Calculated properties

wurtzite AlN, (Zn_{Al}–Hf_{Al}) defect complex, charge -1, spin 1/2, about Cs symmetry, nucleus: N with 4 Al at 1.87 to 1.90 Å, 3.55 Å from the atom with the most spin by HSE06 → isotropic ¹⁴N hfcc 24.4 MHz, ¹⁴N dipolar HFCC A_dip (A∥ = A_iso + 2A_dip) 1.51 MHz, ¹⁴N quadrupole coupling constant e²qQ/h 0.11 MHz, electric field gradient asymmetry parameter 0.80, net unpaired spin inside the atomic Voronoi polyhedron 0.045 electrons, integrated s spin density inside the atomic PAW sphere 0.008 electrons
BN [F-43m], C on B's site next to C on N's site, charge +1, spin 1/2, about Cs symmetry, nucleus: N with 4 B at 1.54 to 1.59 Å, 2.59 Å from the atom with the most spin, mean of 2 alike by r²SCAN on HSE06 geometries (remark: in a test radical the isotropic part was over 25% off the all-electron value) → isotropic ¹⁴N hfcc 4.70 MHz, ¹⁴N dipolar HFCC A_dip (A∥ = A_iso + 2A_dip) 2.98 MHz
hexagonal GaN, Rh_{i}, charge +2, spin 1/2, about Cs symmetry, nucleus: N with 4 Ga at 1.95 to 2.02 Å and 1 Rh at 2.41 Å, 2.41 Å from the atom with the most spin by r²SCAN on HSE06 geometries (remark: in a test radical the isotropic part was over 25% off the all-electron value) → isotropic ¹⁴N hfcc 50.3 MHz, ¹⁴N dipolar HFCC A_dip (A∥ = A_iso + 2A_dip) 6.96 MHz